DFT results

AlN, (Y_Al–Zr_Al) defect complex, charge 0, spin 1/2, about Cs symmetry, nucleus: Al with 4 N at 1.86 to 1.90 Å, 3.21 Å from the atom with the most spin, mean of 2 alike by DD-PBE0 on HSE06 geometries (remark: the isotropic part lacks core polarization) => isotropic hyperfine parameter a for ²⁷Al 15.6 MHz, ²⁷Al dipolar hyperfine coupling b (A∥ = a_iso + 2b) 1.20 MHz
α-Al2O3 (space group R-3c), W_i defect, charge +2, spin 1, about S6 symmetry, nucleus: Al with 6 O at 1.78 to 2.18 Å, 2.31 Å from the atom with the most spin, mean of 2 alike by r2SCAN on HSE06 geometries (remark: the isotropic part lacks core polarization) => isotropic hyperfine parameter a for ²⁷Al -22.8 MHz, ²⁷Al dipolar hyperfine coupling b (A∥ = a_iso + 2b) 0.32 MHz